First-principles data

[PBEsol+D3(BJ)] monoclinic Cd₂Na₄S₂TeSe in Cm (remark: doubtful: it includes the strain energy of another functional's geometry): ΔE_mix vs. P3m1 Na₂CdSTe and P3m1 Na₂CdSSe = 3.336 meV per atom